Calculated properties

r2SCAN on HSE06 geometries predicts that N on O's site next to Zn on Ga's site in InGaZnO4 (space group P2/m) (Ga and Zn ordered in rows, charge +1, spin 1/2, on the O site with 2 Ga and 2 Zn at a mean 1.99 Å, about Cs symmetry, nucleus: Zn with 4 O at 1.91 to 2.01 Å, part of the defect, 3.16 Å from the atom with the most spin) (remark: this charge is never the stable one) has a quadrupole coupling eQVzz/h of ⁶⁷Zn of 10.0 MHz and a net spin on the atom (in its Voronoi cell) of 0.000 electrons.